We ran DFT-PBEsol on In substituting for Ge in BeHgGeSe4 in I-4 (1 in 5) and found that its substitution energy is 0.42 eV.
We ran HISS on the (110) surface of CdSiSb2 in I-42d (4.5 Å film) and found that its electron affinity is 4.32 eV.
When a bismuth atom occupying a mercury lattice site (BiHg) (next to 1 S and 3 Se) in Cd$_{4}$Hg$_{2}$S$_{5}$Se in P3m1, #156 (site fraction 1/6) is calculated with vdW-DF-cx (remark: doubtful: it includes the strain energy of another functional's geometry), the substitution energy is 0.77 eV.
We ran DFT-r2SCAN on a vanadium atom occupying a titanium lattice site (site 1 of 2) in Ti$_{3}$Ni$_{13}$ in P-6m2, #187 (x_V = 16.7%) and found that its density of states within about 0.4 eV of the Fermi level is 0.796 states/eV per atom, its spin polarisation near the Fermi level is -46.70 %, its net spin moment of the cell is 5.481 μB and its largest spin moment on one atom is 0.912 μB.
We ran DFT-r2SCAN on CoPdNi$_{6}$ in Cmmm, #65 and found that its density of states within about 0.4 eV of the Fermi level is 1.048 states/eV per atom, its spin polarisation near the Fermi level is -73.52 % and its largest spin moment on one atom is 1.955 μB.
We ran DFT-r2SCAN on AgPtAu2Al4 in P21 and found that its formation energy is -0.48 eV per atom.
We ran WC on an arsenic atom occupying an antimony lattice site (AsSb) in Hf$_{3}$Ti$_{7}$Ga$_{3}$Sb$_{3}$ in P-62m, #189 (site fraction 1/6) (remark: doubtful: it includes the strain energy of another functional's geometry) and found that its substitution energy is -1.14 eV.
When BeSiSb$_{2}$ in I-42d, #122 is calculated with DFT-r2SCAN, the volume is 24.7 Å³ per atom.
We ran DFT-PBEsol on Sc$_{4}$AlSeS$_{2}$ in P2/m, #10 and found that its density of states within about 0.4 eV of the Fermi level is 0.457 states/eV per atom.
When CaPtGe in P-62m is calculated with DFT-r2SCAN, the theoretical band gap is 0.00 eV.
When InGa4P4As in Imm2 is calculated with DFT-PBEsol, the theoretical widest gap near the Fermi level is 1.040 eV and the theoretical gap between filled and empty levels is 1.040 eV.
When the IrCu(100) surface in C2/m, #12 (film 4.3 angstroms in thickness) is calculated with DFT-HSE06, the theoretical band gap is 0.00 eV.
We ran WC on La$_{2}$Nb$_{2}$O$_{5}$S$_{2}$ in I4/mmm, #139 (remark: doubtful: it includes the strain energy of another functional's geometry) and found that its formation energy is -2.77 eV per atom.
When an indium atom occupying a tin lattice site (InSn) (site 3 of 4) in ordered Sn$_{0.5}$Ge$_{0.5}$Te in Cm, #8 (site fraction 1/12) is calculated with DFT-HSE06 (remark: doubtful: it includes the strain energy of another functional's geometry), the substitution energy is 0.05 eV.
When a neutral aluminum-on-cobalt antisite defect (AlCo) in CoAl$_{2}$ in P4/mmm, #123 (aluminum-rich, 24 atoms/cell) is calculated with DFT-r2SCAN, the formation energy is 1.30 eV.
We ran DFT-PBEsol on a rhenium atom occupying an aluminum lattice site (ReAl) in rhombohedral perovskite lanthanum aluminum oxide (site fraction 1/8) and found that its net spin moment of the cell is 2 μB and its largest spin moment on one atom is 1.030 μB.
We ran DFT-PBEsol on Cu substituting for Au in Sr2Au in I4/mcm (1 in 8) and found that its density of states within about 0.4 eV of the Fermi level is 0.794 states/eV per atom.
When the (110) surface of Mg4GaSn5 in P4/mmm (4.7 Å film) is calculated with DFT-PBEsol, the surface energy is 0.57 J/m².
When a lutetium atom occupying a barium lattice site (LuBa) (8-fold site) in tribarium silicate in I4/mcm, #140 (site fraction 1/12) is calculated with DFT-r2SCAN, the lattice constant a is 7.232 Å, the lattice constant c is 11.46 Å and the change in volume per atom is -0.182 %.
When La$_{5}$TlSe$_{3}$S in Cm, #8 is calculated with DFT-PBEsol, the density of states within about 0.4 eV of the Fermi level is 0.508 states/eV per atom and the energy of mixing from La5TlSe4 and La5TlS4 in the I4/m structure is 4.205 meV/atom.
When the Co$_{2}$PtNi$_{2}$(10-11) surface in R-3m, #166 (film 8.9 angstroms in thickness) is calculated with DFT-PBEsol, the work function is 4.92 eV.
When Hf substituting for Ti in Ti2TaSn in P42/mmc (1 in 16) is calculated with DFT-r2SCAN, the lattice constant a is 5.245 Å, the lattice constant c is 5.307 Å, the mean distance from the doped site to its 14 nearest neighbours is 3.087 Å and the change in volume per atom is 0.802 %.
We ran DFT-r2SCAN on a neutral palladium monovacancy (VPd) (site 3 of 5) in WMnPd$_{14}$ in P4/mmm, #123 (32-atom host supercell) and found that its mean outward shift of the defect site's first shell of neighbours is -0.024 Å and its largest shift of a host atom is 0.049 Å.
When V$_{3}$C in Pnma, #62 is calculated with DFT-r2SCAN, the volume is 10.9 Å³ per atom.
We ran DFT-r2SCAN on the Na$_{3}$BrI$_{2}$(001) surface in Immm, #71 (film 13.3 angstroms in thickness) and found that its ionization energy is 6.02 eV.
We ran SOGGA on LaPd3Ge in Imma and found that its formation energy is -0.70 eV per atom.
When an antimony atom occupying a tin lattice site (SbSn) in La$_{8}$CuSn$_{2}$ in P-1, #2 (site fraction 1/6) is calculated with r2SCAN+SOC, the density of states within about 0.4 eV of the Fermi level is 1.066 states/eV per atom.
When the (100) surface of AgAl3 in Pmmn (4.4 Å film) is calculated with DFT-r2SCAN, the surface energy is 1.04 J/m².
When a neutral bromine monovacancy (VBr) (site 1 of 2) in K$_{2}$SrSnBr$_{6}$ in R3, #146 (30-atom host supercell) is calculated with r2SCAN+D3(BJ), the net spin moment of the cell is 1 μB and the largest spin moment on one atom is 0.374 μB.
We ran DFT-PBEsol on AuCoF$_{6}$ in P-1, #2 and found that its largest spin moment on one atom is 3.113 μB.
We ran BLYP on the YbPdBi(110) surface in F-43m, #216 (film 9.4 angstroms in thickness) and found that its work function is 3.53 eV.
We ran rev-vdW-DF2 on a neutral aluminum monovacancy (VAl) in LaIrAl in Pnma, #62 (24 atoms per supercell, pure elements as reference) (remark: doubtful: it includes the strain energy of another functional's geometry) and found that its formation energy is 2.25 eV.